Computed values

## zero-bias junction of w-Zn₀.₆₇Mg₀.₃₃O(0001) with Ir-terminated IrAl(001) on both sides, 8 cation planes thick, ordered alloy with zigzag chains of the rarer cation, CsCl-type IrAl strained to fit the film, abrupt single-domain model, at the interface that the polarization points toward
r²SCAN+rVV10 results
remark: not checked against measurements; the electrode is strained by up to 6.2%
areal number density of film Zn to electrode Ir contacts: 20.8 per nm²
minimum distance between Zn in the film and Ir in the electrode: 2.61 angstrom
mean contact distance d(Zn_film–Ir_electrode): 2.78 angstrom
areal number density of film Mg to electrode Ir contacts: 9.8 per nm²
minimum distance between Mg in the film and Ir in the electrode: 2.77 angstrom
mean contact distance d(Mg_film–Ir_electrode): 2.93 angstrom